Simulation summary

TlSb2O6 (P-31m) by r²SCAN+rVV10 => spin polarisation of the current, negative for the minority spin 0.00 %, root-mean-square Fermi velocity 3.64 10⁵ m/s, lowest plasma frequency of any direction 2.41 eV, resistivity times mean free path 28.2 10⁻¹⁶ Ω m², resistivity times mean free path, along the best axis 21.7 10⁻¹⁶ Ω m², resistivity times mean free path, along the worst axis 33.1 10⁻¹⁶ Ω m²
Zn2GaAl3 (Cmcm) by r2SCAN => spin polarisation of the current, negative for the minority spin 0.00 %